Simulation summary

We ran DFT-r2SCAN on CaLa3Fe [No. 221] and found that its electric field gradient Vzz at Ca is 0.00 ×10²¹ V/m², its electric field gradient Vzz at La is 4.66 ×10²¹ V/m², its EFG asymmetry parameter η at the La site is 0.00, its size of the La NMR quadrupolar coupling CQ is 23.2 MHz, its highest nuclear quadrupole resonance frequency of lanthanum is 4.98 MHz and its electric field gradient Vzz at Fe is 0.00 ×10²¹ V/m².
When La6YIn5 [No. 65] is calculated with DFT-r2SCAN, the magnetization is 0.049 T and the P(EF) is -2 %.
When Ca2Pt3Ga [No. 166] is calculated with DFT-r2SCAN, the bare intraband plasma frequency ħω_p is 4.15 eV, the lowest unscreened intraband plasma energy over electric-field directions is 3.99 eV, the lowest plasmon excitation energy is 11.44 eV, the LSPR quality factor −ε′/ε″ (λ = 633 nm) is 0.44, the solar energy absorption of an opaque layer is 36 % and the luminous transmittance of a 10 nm thick film is 27 %.
We ran DFT-r2SCAN on BaMg2O3 [No. 71] and found that its a-axis electron effective mass is 0.37 m0, its electron effective mass along b is 0.64 m0 and its me*[001] is 0.95 m0.
We ran r2SCAN+rVV10 on Cs2CeHo2S6 [No. 12] and found that its Cs 5p orbital occupancy per atom is 6.0, its normalized first moment of the occupied Cs 5p projected density of states about the VBM is -7.52 eV, its Ce 5d orbital occupancy per atom is 2.1, its Ce 4f orbital occupancy per atom is 1.0, its normalized first moment of the occupied Ce 4f projected density of states about the VBM is -0.48 eV and its Ho 5d orbital occupancy per atom is 1.8.
We ran DFT-r2SCAN on La2ScIr3Ge4 [No. 115] and found that its average Bader volume of La is 21.1 Å^3, its average Bader volume of Sc is 11.3 Å^3, its average Bader volume of Ir is 24.2 Å^3 and its average Bader volume of Ge is 17.8 Å^3.
When BaSiP2 [No. 15] is calculated with r2SCAN+rVV10, the shear modulus is 34.1 GPa, the modulus of elasticity in tension is 86.1 GPa, the Poisson ratio is 0.26, the ρ is 3.85 g/cc, the bulk modulus under hydrostatic loading is 59.9 GPa and the universal anisotropy index (5G_V/GR + KV/KR − 6) is 0.28.
When CaZr2F10 [No. 15] is calculated with DFT-r2SCAN, the VB1–VB2 splitting is 0.00 eV.
When K2ReI6 [No. 14] is calculated with r2SCAN+rVV10, the size of the Re NMR quadrupolar coupling CQ is 67.6 MHz and the highest nuclear quadrupole resonance frequency of rhenium is 19.6 MHz.
When LiSrEuPoO6 [No. 7] is calculated with DFT-r2SCAN, the Eu atomic magnetic moment μ(Eu) is 5.97 μ_B.
We ran r2SCAN + SOC on Na2Pd(SO4)2 [No. 2] and found that its magnitude of the valence-band spin splitting is 0.00 meV, its VB spin-splitting coefficient α is 0.00 eV Å, its conduction-band spin splitting is 0.00 meV and its k-linear conduction-band spin-splitting coefficient is 0.00 eV Å.
We ran DFT-r2SCAN on Pt2CuSn [No. 59] and found that its electronic density of states at the Fermi level N(EF) is 0.29 per eV per atom.
When SrMg5Zn3 [Cmcm] is calculated with DFT-r2SCAN, the C_abs/V of a small sphere in water (400–700 nm) is 15 μm²/μm³ and the C_abs/V of a small sphere in water (700–1350 nm) is 3.5 μm²/μm³.
We ran DFT-r2SCAN on Ba4ZnIn3 [P4/mmm] (remark: metallic, and in good metals electrons carry most of the heat) and found that its bulk-to-shear modulus ratio is 1.60, its longitudinal elastic wave velocity (vl) is 2.89 km/s, its transverse acoustic velocity is 1.69 km/s, its mean sound speed is 1.87 km/s, its ΘD is 166 K and its minimal lattice thermal conductivity (k_min) is 0.31 W/(m·K).
When Y6CAs2 [No. 14] is calculated with DFT-r2SCAN, the atomic volume is 25 A^3/atom.
When TlHgICl2 [No. 11] is calculated with r2SCAN+rVV10, the me* (10° from [10−1]) is 0.72 m0, the electron effective mass along b is 0.97 m0 and the me* (5° from [101]) is 1.0 m0.